DFT results

HfO2 in Pca21, Al on Hf's site next to N on O's site, charge -1, spin 1/2, on the O site with 3 Hf at a mean 2.10 Å, about C1 symmetry, nucleus: Hf with 6 O at 2.02 to 2.31 Å and 1 N at 2.22 Å, 2.22 Å from the atom with the most spin, mean of 2 alike by HSE06 (remark: the electron may be partly the host's own; the isotropic part lacks core polarization) → isotropic hyperfine coupling constant of ¹⁷⁷Hf -20.0 MHz, axial part (A∥ − A$_{iso}$)/2 of the ¹⁷⁷Hf hyperfine tensor 0.63 MHz